First-principles data

Pt<sub>2</sub>SSe<sub>3</sub> (#6) (Pm configuration, 33% heteroatomic pairs) was studied in DFT-LDA, where its D(E) averaged from about 0.4 eV below to about 0.4 eV above E<sub>F</sub> equals 0.293 states/eV per atom and its ΔE relative to the P2/m configuration equals 2.484 meV per atom.
TaGe<sub>2</sub>Sb (#160) ((0001) biaxial strain, ε<sub>∥</sub> = +3%, ε<sub>⊥</sub> = 0) was studied in DFT (PBE), where its computed band gap equals 0.0 eV.